Q: What does DFT (PBEsol) give for InCu2Sc3 (space group P4/mmm)?
A: The density of states within about 0.4 eV of the Fermi level is 0.863 states/eV per atom.

Q: What does hybrid DFT (HSE06) give for the (11-20) Al4P3As surface (space group P3m1) (d_slab = 7.8 Å)?
A: The calculated band gap is 2.57 eV.

Task: estimate the DFT-LDA result for the (100) Cu2YSi2 surface (space group I4/mmm) (d_slab = 3.9 Å) (remark: doubtful: it includes the strain energy of another functional's geometry).
Answer: surface energy 1.87 J/m²

Task: estimate the WC result for Ta3Mo2 (space group R-3m).
Answer: density of states within about 0.4 eV of the Fermi level 0.761 states/eV per atom

Q: What does DFT (r2SCAN) give for the neutral Ga vacancy in AlGa2 (space group P4/mmm) (54-atom simulation cell, Ga-rich chemical potentials)?
A: The formation energy is 0.40 eV.

Q: What does DFT (r2SCAN) give for Hf4MoPd3 (space group P4/mmm)?
A: The density of states within about 0.2 eV of the Fermi level is 0.827 states/eV per atom.

Q: What does DFT (PBEsol) give for AlGa3As3Sb (space group Cm)?
A: The energy of mixing from Ga4As3Sb and Al4As3Sb in the Pm structure is 2.256 meV/atom.

Task: estimate the GW (G₀W₀@HSE06) result for NaCd2InS4 (space group Cm).
Answer: calculated band gap 2.88 eV

Task: estimate the HSE06+D3 result for HgCd3Sn4Se8 (space group R3m).
Answer: density 5.548 g/cm³, mean distance to the nearest neighbour 2.655 Å, lattice constant a 8.371 Å, lattice constant c 24.33 Å, mean distance from Hg to its 4 nearest neighbours 2.649 Å and mean distance from Cd to its 4 nearest neighbours 2.656 Å

Task: estimate the r²SCAN+D3(BJ) result for In2Ga2Te5S (space group Cm).
Answer: mean distance from S to its nearest neighbour 2.428 Å and mean distance from Te to its nearest neighbour 2.620 Å

Task: estimate the rev-vdW-DF2 result for a sheet of alpha-TiCl3 (space group R-3) (2 layers).
Answer: cleavage energy 0.24 J/m²

Task: estimate the DFT (r2SCAN) result for the (001) face of marrite (PbAgAsS3) (d_slab = 3.6 Å).
Answer: surface energy 0.22 J/m²

Q: What does DFT (r2SCAN) give for Cr2CoGe (space group F-43m) (remark: doubtful)?
A: The magnetic moment is 0.25 μB per atom.

Task: estimate the rigid-ion Morse (force field) result for the (110) SnZrO4 surface (space group C2/c) (d_slab = 9.2 Å).
Answer: surface energy 2.06 J/m²

Q: What does N12 give for the (001) surface of VNiGe (space group P21/m) (13.4 Å film) (remark: doubtful: it includes the strain energy of another functional's geometry)?
A: The surface energy is 2.90 J/m².

Q: What does DFT (r2SCAN) give for In replacing Mo in WC-type MoC (substituted fraction x = 1/18)?
A: The lattice constant a is 2.931 Å, the lattice constant c is 2.821 Å, the mean distance from the doped site to its 6 nearest neighbours is 2.353 Å and the change in volume per atom is 1.510 %.

Task: estimate the hybrid DFT (HSE06) result for As replacing Sn (site 2 of 2) in Sn3Ru4Sc (space group I4/mmm) (substituted fraction x = 1/12).
Answer: density of states within about 0.4 eV of the Fermi level 0.162 states/eV per atom

Task: estimate the DFT (r2SCAN) result for the (010) CoTa5 surface (space group Cmmm) (d_slab = 19.9 Å).
Answer: density of states within about 0.2 eV of the Fermi level 0.923 states/eV per atom

Q: What does DFT (PBEsol) give for Bi substituting for Sn in Sn2OFBr (space group C2/m) (1 in 12)?
A: The lattice constant a is 5.660 Å, the lattice constant b is 12.22 Å, the lattice constant c is 5.698 Å, the mean distance from the doped site to its 4 nearest neighbours is 2.386 Å and the change in volume per atom is -0.211 %.

Q: What does PET-OMat-S (machine-learned potential) give for the neutral Bi vacancy in BiSc4Sb2 (space group I-42d) (pure-element reservoirs, 28-atom supercell)?
A: The formation energy is 2.80 eV.

Q: What does hybrid DFT (HSE06) give for the (010) In5Ir2Ba surface (space group Immm) (d_slab = 11.8 Å)?
A: The work function is 3.60 eV.

Q: What does optB88-vdW give for the neutral Pt self-interstitial in PtZr6Ge2 (space group P31m) (pure-element reservoirs, 27-atom supercell) (remark: doubtful: it includes the strain energy of another functional's geometry)?
A: The formation energy is -0.23 eV.

Task: estimate the DFT-LDA result for NbPt3 (space group Pmmn).
Answer: density of states within about 0.2 eV of the Fermi level 0.612 states/eV per atom

Task: estimate the MS1 result for a two-dimensional structure of Bi3SbGa2Te9 (space group Cm) (2 ML) (remark: doubtful).
Answer: electron affinity 4.63 eV